{"formula": "Li2Mg3MnO6", "sg": "C2/m", "xc": "r2SCAN+U", "VB effective density of states at 300 K [cm⁻³]": 2.9e+20, "energy offset ΔE to the next same-spin valence band [eV]": 0.25, "ΔE to VB top of opposite spin [eV]": 0.10}
{"formula": "C4H18Cl4MnN8O4", "sg": "P2_1/c", "xc": "r2SCAN+rVV10", "VB effective density of states at 300 K [cm⁻³]": 6.4e+20, "energy offset ΔE to the next same-spin valence band [eV]": 0.00, "ΔE to VB top of opposite spin [eV]": 1.73}
{"formula": "Na3Np2PuSe6", "sg": "C2/m", "xc": "r2SCAN+rVV10", "VB effective density of states at 300 K [cm⁻³]": 1.1e+20, "energy offset ΔE to the next same-spin valence band [eV]": 0.00, "ΔE to VB top of opposite spin [eV]": 1.63}
{"formula": "LaCr4Am3O12", "sg": "Pm", "xc": "r2SCAN+U", "VB effective density of states at 300 K [cm⁻³]": 1.3e+20, "energy offset ΔE to the next same-spin valence band [eV]": 0.04, "ΔE to VB top of opposite spin [eV]": 0.98}
{"formula": "Gd3CuSiS7", "sg": "P6_3", "xc": "r2SCAN", "VB effective density of states at 300 K [cm⁻³]": 6.9e+19, "energy offset ΔE to the next same-spin valence band [eV]": 0.00, "ΔE to VB top of opposite spin [eV]": 0.04}
{"formula": "Fr2VBr6", "sg": "I4/mmm", "xc": "r2SCAN+U+rVV10", "VB effective density of states at 300 K [cm⁻³]": 2.2e+20, "energy offset ΔE to the next same-spin valence band [eV]": 0.00, "ΔE to VB top of opposite spin [eV]": 0.01}
{"formula": "BaCu(PO4)F", "sg": "P2_12_12_1", "xc": "r2SCAN", "VB effective density of states at 300 K [cm⁻³]": 5.1e+20, "energy offset ΔE to the next same-spin valence band [eV]": 0.00, "ΔE to VB top of opposite spin [eV]": 0.47}
{"formula": "Fr4TcO5", "sg": "I4", "xc": "r2SCAN", "VB effective density of states at 300 K [cm⁻³]": 2.7e+20, "energy offset ΔE to the next same-spin valence band [eV]": 1.74, "ΔE to VB top of opposite spin [eV]": 1.50}